Simulation summary

formula & symmetry & system & method & remark & atomic volume [Å^3/atom] \\
\hline
La$_3$InS & Pm$\bar{3}$m, no. 221 & - & SCAN & - & 33 \\
LaLuNb2O8 & Cm & +2% biaxial strain in the (001) plane & PET-MAD-S 1.6 (machine-learned potential) & - & 14 \\
CH$_5$NO$_2$ & Pc, no. 7 & at a pressure of 3 GPa & rVV10 & - & 8 \\
HfTi$_3$C$_2$N$_2$ & I4/mmm, no. 139 & - & mBEEF & - & 10 \\
Ga2InAlN2As2 & Pm, No. 6 & (001) biaxial strain, ε = +4.5% & PET-OMat-S (machine-learned potential) & - & 19 \\
YFe$_2$GeSi & I4mm, no. 107 & - & PBEsol & - & 15 \\
KNa4I5 & R-3m & - & r2SCAN & - & 36 \\
Bi4Se2S & R-3m & at 4.5 GPa & HSE06+D3(BJ) & - & 26 \\
WAg$_2$Ni & P4/mmm, no. 123 & - & r2SCAN+rVV10 & - & 15 \\
MgCdSSe & P3m1, no. 156 & at a pressure of 4 GPa & HSE06 & - & 24 \\
HfZr$_2$Ni$_3$ & P4/mmm, no. 123 & - & PBEsol & - & 16 \\
Ba2CrNbS5O & I4mm & - & PBEsol & not the ground state & 20 \\